Relaxed structures from a DFT study of a Si vacancy near the interface of nitrided SiO2 on the polar faces of 4H-SiC

They can include metastable forms and reference structures, such as a clean host or a free molecule. Learned potentials proposed many of the starting structures, and made any amorphous part.

A periodic cell (C166H6N26O124Si243, charge +1, net moment 1 μB), relaxed in HSE06:
565
Lattice="10.6704 11.089 0 -11.524 11.089 0 -0.4669 -0.38 26.8402" pbc="T T T"
C 7.56 11.789 0.488
C -3.539 11.787 0.561
C 3.272 7.291 0.705
C 0.186 7.929 0.697
C -9.486 13.146 0.736
C 1.584 13.155 0.731
C 2.843 18.38 0.708
C -4.77 6.489 0.767
Si 7.078 10.006 0.777
C -1.41 14.041 0.827
C -5.197 17.611 0.766
C -0.255 19.062 0.757
C -0.979 2.89 0.855
C 1.205 5.041 0.893
N -2.734 8.765 0.914
N 8.33 8.852 0.946
N -5.693 9.554 0.895
N 5.421 9.572 0.878
N -0.569 10.964 0.924
N 4.561 12.452 0.945
C 0.763 16.167 0.9
N -0.964 22.059 0.925
N -1.866 5.784 1.048
N -8.641 10.245 0.967
N 2.433 10.245 0.963
N -6.515 12.462 0.953
N -4.435 14.702 1
N 6.654 14.651 1.01
N -7.333 15.373 1.002
N 3.75 15.365 1
N -2.303 16.945 1.059
Si -6.078 7.84 1.299
Si 5.008 7.824 1.317
Si -1.067 9.276 1.319
Si -3.998 9.995 1.277
Si -1.807 12.226 1.331
Si -3.063 7.05 1.427
Si 1.966 8.54 1.352
Si -6.95 10.751 1.389
Si 4.098 10.772 1.391
Si -9.921 11.415 1.386
Si 1.127 11.415 1.378
Si 9.314 12.166 1.377
Si -4.842 12.989 1.373
Si 6.236 12.954 1.369
Si -7.758 13.674 1.391
Si 3.31 13.677 1.383
Si 0.321 14.434 1.449
Si 2.504 16.608 1.449
Si 1.56 19.644 1.364
Si -1.486 20.439 1.414
Si 0.767 3.311 1.458
Si -2.332 4.096 1.474
Si 2.935 5.506 1.451
Si -0.177 6.227 1.491
Si -2.763 15.238 1.462
Si 5.403 15.84 1.46
Si -5.689 15.864 1.461
Si -0.608 17.362 1.515
Si -3.511 18.175 1.457
C -6.107 7.752 3.212
C 4.955 7.781 3.211
C 1.954 8.483 3.241
C -0.989 9.229 3.226
C -3.97 10.019 3.201
C -1.849 12.232 3.231
C 6.314 12.799 3.244
C 0.744 3.312 3.316
C -2.268 4.003 3.33
C 2.872 5.559 3.313
C -0.139 6.262 3.338
C -3.127 7.022 3.297
C -6.946 10.727 3.27
C 4.115 10.694 3.258
C -9.918 11.47 3.269
C 1.136 11.466 3.264
C 9.27 12.013 3.326
C -4.811 12.949 3.26
C -7.801 13.683 3.28
C 3.282 13.659 3.273
C 0.307 14.441 3.313
C -2.707 15.215 3.324
C -5.67 15.936 3.32
C 5.43 15.864 3.32
C 2.445 16.651 3.313
C -3.588 18.264 3.308
C 1.555 19.592 3.252
C -1.488 20.505 3.349
C -0.58 17.44 3.357
Si 0.324 1.577 3.918
Si 2.454 3.82 3.933
Si -0.558 4.53 3.943
Si -3.541 5.281 3.94
Si 4.57 6.063 3.925
Si 1.568 6.771 3.925
Si -1.421 7.523 3.921
Si -4.401 8.28 3.874
Si 6.605 8.407 3.92
Si -7.384 8.999 3.881
Si 3.656 8.985 3.877
Si 0.698 9.735 3.888
Si -2.267 10.487 3.861
Si 5.84 11.059 3.914
Si -5.241 11.226 3.895
Si 2.847 11.945 3.906
Si -8.216 11.959 3.913
Si -0.138 12.703 3.9
Si 7.993 13.327 3.927
Si -3.121 13.459 3.908
Si 5.008 14.109 3.91
Si -6.09 14.185 3.917
Si 2.024 14.915 3.929
Si -0.99 15.684 3.945
Si -3.984 16.468 3.946
Si 4.156 17.127 3.921
Si 1.156 17.886 3.933
Si 0.313 20.854 3.914
C 9.258 10.6 4.027
Si -1.873 18.718 3.958
C 8.928 10.506 5.568
C 0.325 1.611 5.794
C 2.455 3.835 5.81
C -0.549 4.557 5.815
C -3.539 5.309 5.812
C 4.58 6.069 5.803
C 1.581 6.784 5.808
C -1.413 7.53 5.802
C -4.4 8.275 5.778
C 6.686 8.285 5.798
C -7.376 8.998 5.783
C 3.698 8.995 5.778
C 0.72 9.732 5.78
C -2.263 10.479 5.762
C -5.242 11.226 5.791
C 5.85 11.204 5.791
C 2.864 11.95 5.792
C -8.22 11.963 5.801
C -0.127 12.697 5.786
C -3.11 13.446 5.794
C 7.986 13.418 5.801
C -6.085 14.188 5.799
C 5.011 14.157 5.791
C 2.024 14.917 5.806
C -0.975 15.665 5.816
C -3.967 16.429 5.816
C 4.157 17.14 5.801
C 1.164 17.88 5.814
C -1.841 18.638 5.822
C 0.33 20.827 5.793
Si 0.747 3.336 6.421
Si -2.264 4.069 6.413
Si 2.876 5.564 6.425
Si -0.133 6.296 6.418
Si -3.12 7.039 6.424
Si -6.097 7.774 6.425
Si 4.985 7.786 6.435
Si 1.996 8.507 6.431
Si -0.985 9.253 6.418
Si -3.967 9.993 6.413
Si 7.172 10.005 6.353
Si -6.946 10.725 6.423
Si 4.137 10.714 6.421
Si -9.924 11.461 6.417
Si 1.151 11.454 6.404
Si -1.835 12.198 6.4
Si 9.289 12.195 6.38
Si -4.813 12.949 6.425
Si 6.283 12.93 6.423
Si -7.787 13.69 6.422
Si 3.302 13.677 6.415
Si 0.309 14.424 6.415
Si -2.69 15.179 6.415
Si -5.671 15.918 6.432
Si 5.427 15.896 6.424
Si 2.452 16.646 6.423
Si -0.554 17.398 6.423
Si -3.546 18.146 6.438
Si 1.598 19.598 6.437
Si -1.382 20.36 6.402
C -1.398 1.092 8.258
C 0.744 3.336 8.295
C -2.268 4.081 8.279
C -5.248 4.812 8.309
C 2.882 5.563 8.298
C -0.133 6.305 8.29
C -3.115 7.038 8.312
C -6.101 7.772 8.312
C 4.994 7.778 8.315
C -9.083 8.51 8.328
C 2.005 8.508 8.323
C -0.978 9.257 8.307
C -3.968 9.991 8.303
C 7.163 10.001 8.263
C -6.951 10.724 8.315
C 4.144 10.721 8.309
C 1.159 11.45 8.279
C -9.928 11.454 8.289
C -1.833 12.191 8.275
C 6.282 12.941 8.305
C -4.814 12.951 8.31
C -7.783 13.693 8.296
C 3.309 13.686 8.289
C 0.311 14.425 8.292
C -2.695 15.181 8.282
C -5.673 15.913 8.315
C 2.454 16.648 8.297
C -0.558 17.4 8.292
C -3.54 18.137 8.32
C -1.399 20.359 8.294
Si -0.998 2.832 8.859
Si -3.964 3.585 8.934
Si 1.167 5.096 8.893
Si -1.828 5.799 8.933
Si -4.823 6.539 8.944
Si -2.684 8.767 8.941
Si -5.672 9.49 8.949
Si 5.439 9.498 8.928
Si -11.63 10.984 8.936
Si -0.542 10.981 8.936
Si -3.535 11.715 8.936
Si 7.572 11.716 8.925
Si -6.521 12.453 8.944
Si 4.573 12.45 8.938
Si -9.48 13.167 8.893
Si 1.61 13.164 8.886
Si -1.43 13.926 8.866
Si -4.39 14.682 8.94
Si 3.719 15.41 8.949
Si 0.74 16.185 8.892
Si -2.253 16.894 8.938
Si -5.248 17.636 8.95
Si -0.129 19.113 8.949
Si -3.099 19.865 8.935
Si -7.804 7.275 8.962
Si 3.289 7.28 8.962
Si 0.291 8.018 8.954
Si -8.658 10.233 8.962
Si 2.432 10.231 8.956
Si -7.375 15.417 8.954
C -1.008 2.83 10.705
C 1.169 5.108 10.749
C -9.472 13.156 10.748
C 1.621 13.154 10.743
C -1.437 13.923 10.712
C 0.741 16.197 10.749
C -3.956 3.594 10.824
C -1.823 5.797 10.83
C -4.82 6.541 10.836
C -2.681 8.777 10.831
C -5.68 9.481 10.846
C 5.426 9.486 10.829
C -11.626 10.992 10.836
C -0.533 10.99 10.837
C -3.533 11.721 10.829
C 7.568 11.721 10.82
C -6.527 12.454 10.834
C 4.568 12.453 10.828
C -4.382 14.686 10.829
C -2.248 16.89 10.834
C -5.245 17.634 10.839
C -3.103 19.871 10.825
C -7.814 7.267 10.863
C 3.283 7.27 10.862
C 0.28 8.015 10.858
C -8.669 10.228 10.868
C 2.426 10.227 10.861
C -7.373 15.418 10.857
C 3.722 15.415 10.854
C -0.145 19.108 10.855
Si 0.736 3.333 11.139
Si 0.308 14.423 11.14
Si -1.383 1.142 11.431
Si -2.228 4.06 11.431
Si -3.105 7.045 11.432
Si 7.126 10.001 11.447
Si -1.812 12.232 11.434
Si -4.82 12.962 11.44
Si 6.276 12.96 11.433
Si -2.655 15.153 11.437
Si -3.529 18.139 11.433
Si -5.229 4.819 11.475
Si 2.848 5.541 11.491
Si -0.119 6.274 11.488
Si -6.108 7.749 11.493
Si 4.991 7.754 11.487
Si -9.109 8.494 11.486
Si 1.986 8.494 11.485
Si -0.978 9.28 11.474
Si -3.975 9.998 11.453
Si -6.953 10.725 11.463
Si 4.145 10.724 11.453
Si -9.929 11.484 11.504
Si 1.165 11.483 11.5
Si -7.815 13.689 11.463
Si 3.28 13.687 11.458
Si -5.655 15.911 11.479
Si 2.42 16.628 11.491
Si -0.544 17.366 11.488
Si -1.401 20.371 11.473
C 0.735 3.328 12.861
C 0.309 14.417 12.862
C -1.367 1.172 13.326
C -2.192 4.049 13.346
C -3.096 7.059 13.294
C -3.986 10.01 13.336
C 7.112 10.011 13.33
C 4.139 10.71 13.341
C -1.794 12.261 13.33
C -4.838 12.975 13.307
C 6.259 12.973 13.299
C -3.521 18.151 13.294
C -5.189 4.831 13.386
C 2.826 5.502 13.425
C -0.128 6.251 13.437
C -6.127 7.721 13.411
C 4.971 7.723 13.407
C -9.129 8.483 13.369
C 1.968 8.483 13.366
C -0.984 9.313 13.38
C -6.958 10.712 13.351
C -7.833 13.703 13.368
C 3.263 13.701 13.363
C -2.618 15.14 13.352
C -5.614 15.922 13.39
C 2.398 16.59 13.425
C -0.553 17.341 13.439
C -1.41 20.403 13.38
C -9.929 11.507 13.488
C 1.167 11.505 13.484
Si 0.36 1.841 13.885
Si -2.689 2.358 13.914
Si 2.211 3.736 13.878
Si -0.372 4.381 13.889
Si -3.429 5.331 13.915
Si -7.413 8.982 13.926
Si 3.684 8.982 13.921
Si -2.294 10.555 13.94
Si 8.804 10.556 13.936
Si -5.267 11.252 13.943
Si 5.829 11.251 13.935
Si -0.067 12.929 13.886
Si -3.115 13.448 13.921
Si 1.785 14.824 13.878
Si -0.797 15.471 13.891
Si -3.855 16.423 13.919
Si -6.543 5.961 14.049
Si -1.418 7.583 13.951
Si -4.396 8.264 13.964
Si 6.702 8.267 13.96
Si -8.186 11.979 14.003
Si 2.91 11.977 13.995
Si -6.1 14.219 13.987
Si 4.997 14.217 13.982
Si -1.844 18.674 13.953
Si 4.554 5.963 14.05
Si 1.566 6.731 14.078
Si -10.377 9.744 14.064
Si 0.719 9.743 14.062
Si 1.14 17.821 14.084
C 0.734 3.299 15.174
C 0.309 14.389 15.175
H -4.381 8.259 15.443
H 6.715 8.266 15.44
O -3.133 5.455 15.526
O -7.614 8.939 15.547
O 3.485 8.94 15.542
O -3.559 16.55 15.53
O -2.708 2.194 15.551
O -2.547 10.742 15.573
O 8.548 10.744 15.568
O -7.879 12.064 15.624
O 3.216 12.06 15.617
O -3.131 13.282 15.558
O 4.553 5.678 15.69
N -1.589 7.78 15.663
N -5.221 11.507 15.684
N 5.872 11.506 15.676
N -6.147 14.199 15.747
N 4.948 14.197 15.743
O 4.126 16.766 15.687
N -2.015 18.872 15.665
N 0.738 9.428 15.805
N 0.31 20.52 15.808
N 1.631 6.796 15.855
N 1.203 17.887 15.863
Si -3.6 11.848 16.185
Si 7.493 11.849 16.176
H 0.718 3.271 16.261
Si -8.969 8.441 16.285
Si 2.13 8.437 16.278
Si -6.464 12.562 16.287
Si 4.629 12.56 16.281
H 0.293 14.361 16.262
Si -2.105 6.323 16.423
Si -2.532 17.417 16.428
O -0.735 5.448 16.691
Si -0.615 8.779 16.69
Si -6.506 15.59 16.729
Si 4.587 15.588 16.725
O -1.163 16.542 16.701
Si -1.044 19.872 16.692
Si 0.61 6.261 17.173
Si 0.182 17.355 17.183
O -4.978 5.183 17.706
O -2.873 6.769 17.741
O 0.03 7.687 17.715
O -5.395 16.271 17.704
O -3.302 17.868 17.746
O -0.398 18.784 17.72
O -8.516 8.441 17.814
O 2.584 8.429 17.805
O -1.306 9.703 17.821
O -3.607 11.96 17.764
O 7.483 11.965 17.754
O -7.59 15.027 17.838
O 3.492 15.025 17.824
O -1.745 20.795 17.821
O -6.613 12.615 17.902
O 4.471 12.612 17.896
Si -4.221 6.357 18.514
Si -4.645 17.442 18.52
O 1.15 5.662 18.605
O 0.721 16.759 18.617
O -5.13 7.686 18.688
O 5.958 7.674 18.701
Si -7.519 13.681 18.75
Si 3.557 13.679 18.736
O 0.292 0.666 18.817
O -0.171 11.766 18.84
O 2.075 13.079 18.937
O -9.002 13.083 18.951
Si -1.09 10.478 19.216
Si 10.018 10.492 19.207
Si 2.454 8.864 19.337
O -5.083 10.349 19.31
O 6.038 10.335 19.306
O 2.045 10.426 19.349
Si -3.906 11.468 19.262
Si 7.193 11.476 19.252
Si -8.63 8.862 19.351
O -9.019 10.429 19.381
Si -9.793 11.839 19.559
Si 1.282 11.839 19.555
Si -5.563 8.845 19.733
Si 5.524 8.845 19.73
O -2.54 10.81 19.771
O 8.581 10.87 19.768
O -3.662 5.824 19.926
O -4.085 16.905 19.931
Si 0.675 6.385 20.018
O -7.151 8.771 19.981
O 3.934 8.799 19.968
Si 0.244 17.484 20.03
O -0.96 6.215 20.121
O 1.424 7.844 20.077
O -4.098 12.812 20.134
O 6.96 12.816 20.119
O -1.393 17.316 20.121
O 1 18.939 20.086
O -6.907 13.877 20.225
O 4.164 13.888 20.211
O -0.381 9.835 20.565
O -0.807 20.93 20.558
Si -2.3 5.515 20.738
Si -2.722 16.606 20.747
O -2.191 3.885 20.828
O -2.598 14.98 20.853
O -4.874 8.474 21.139
O 6.183 8.472 21.152
O -10.098 11.976 21.159
O 1.003 11.967 21.16
Si -3.205 2.713 21.307
Si -3.603 13.795 21.33
O 1.181 5.679 21.394
O 0.727 16.787 21.419
Si -6.391 13.698 21.74
Si 4.675 13.713 21.727
Si -10.884 10.706 21.818
Si 0.211 10.702 21.824
O -4.974 14.471 21.885
O 6.097 14.476 21.874
O 7.625 10.409 22.141
O -2.537 6.094 22.22
O -3.472 10.42 22.173
O -6.076 12.163 22.169
O 4.984 12.174 22.155
O -2.958 17.205 22.225
O -2.48 1.844 22.474
Si -4.472 9.208 22.5
Si 6.61 9.217 22.496
O -2.881 12.933 22.499
O -0.567 0.092 22.759
O -9.843 9.941 22.799
O 1.26 9.939 22.802
O -0.988 11.172 22.774
O -7.514 14.208 22.769
O 3.547 14.22 22.752
Si 1.286 5.775 22.995
Si -2.545 11.432 23.006
Si 8.545 11.435 22.964
Si 0.853 16.889 23.019
O -5.755 9.813 23.267
O 5.353 9.846 23.288
O -3.742 8.146 23.429
O 7.331 8.16 23.436
O 1.847 4.365 23.516
Si -3.372 6.591 23.486
O 2.327 6.917 23.466
Si -6.228 11.324 23.543
Si 4.849 11.351 23.536
O 1.388 15.465 23.533
Si -3.8 17.697 23.487
O 1.928 18.005 23.466
O -4.718 5.713 23.683
O -5.137 16.807 23.688
O -0.096 6.089 23.761
O -0.507 17.243 23.814
O -7.789 11.305 23.878
O 3.3 11.306 23.906
Si 3.192 3.666 24.034
Si 2.74 14.763 24.029
Si -9.06 10.369 24.155
Si 2.022 10.372 24.166
O 8.183 11.141 24.538
O -2.891 11.123 24.576
O -6.519 7.321 24.745
O 4.567 7.332 24.714
O 4.187 4.697 24.789
Si -5.816 5.863 24.845
Si 5.281 5.877 24.84
O -2.467 6.5 24.804
Si -8.115 7.531 24.811
Si 2.967 7.53 24.802
O -5.378 11.955 24.792
O 5.706 12.011 24.773
O 3.747 15.782 24.778
O -2.902 17.644 24.811
O -8.545 9.062 24.927
O 2.539 9.062 24.938
Si -0.978 6.037 25.113
O -10.003 11.236 25.134
O 1.072 11.243 25.134
O -8.877 13.643 25.078
O 2.206 13.641 25.07
Si -1.42 17.171 25.144
O -0.488 13.287 25.237
O -0.046 2.164 25.253
O -2.815 2.412 25.362
O -3.259 13.466 25.375
O -1.104 4.468 25.536
Si -3.918 11.959 25.522
Si 7.18 12.019 25.46
O -1.572 15.591 25.521
Si 1.44 1.66 25.697
Si 0.986 12.763 25.689
Si -1.347 2.909 25.871
Si -1.803 14.023 25.85
O 2.522 6.72 26.146
O -0.317 7.136 26.145
O 2.07 17.82 26.148
O -4.996 5.831 26.232
O -5.421 16.987 26.229
O -0.814 18.294 26.197
H 0.782 4.667 26.644
H 0.328 15.803 26.651
